DFT results

Q: What does rev-vdW-DF2//r²SCAN+rVV10 give for the reaction Sn-O-H* + SiH(NMe2)3 → Sn-O-SiH(NMe2)2* + HNMe2 (next cycle's ligand exchange; following O-H* + SnCl4 → O-SnCl3* + HCl and then O-SnCl3* + H2O → O-SnCl2(OH)* + HCl and then O-SnCl2(OH)* + H2O → O-SnCl(OH)2* + HCl and then O-SnCl(OH)2* + H2O → O-Sn(OH)3* + HCl; the grafted Sn is bonded to one O and one OH of the surface) on α-cristobalite SiO2(101) with 4.9 single silanols per nm² (1.63 nm² cell) (remark: r2SCAN+rVV10 missed its lab check on barriers; a lower path may exist; the barrier may be largely the molecule's release from another site; the starting surface has a lower form)?
A: The transition-state energy above the adsorbed reactants is 0.53 eV, the relative energy of the TS (separated reactants = 0) is -0.51 eV, the back-reaction barrier from the surface-bound products is 1.45 eV and the overall barrier E_b (biggest climb from any state to a downstream state, up to and including desorption) is 0.70 eV.

Q: What does ωB97M-V//r²SCAN+rVV10 give for the reaction Ge-H* + Ti(NMe2)4 → Ge-NMe2* + TiH(NMe2)3 (ligand's swap with surface hydrogen) on H-terminated Ge(100)-(2×1) with one H per dimer atom (1.28 nm² simulation cell) (remark: not checked against measurements; a lower path may exist)?
A: The activation barrier, largest rise from a minimum to a saddle is 1.13 eV, the saddle-point energy relative to the separated reactants is 0.37 eV, the ΔE‡_rev, largest rise from a minimum to a saddle is 0.43 eV and the max(E_j − E_i) over all states i and later states j of the reaction path, including the desorbed state is 1.50 eV.